{"formula": "ordered Zr0.75Ti0.25N", "sg": "Pm-3m, No. 221", "xc": "optB88-vdW", "density of states N(E) averaged over approximately E_F ± 0.4 eV [states/eV per atom]": 0.402}
{"formula": "TiSi2", "case": "(001)-oriented film, about 11 Å thick, with V for the outermost Ti", "xc": "DFT-r2SCAN", "work function Φ [eV]": 4.06}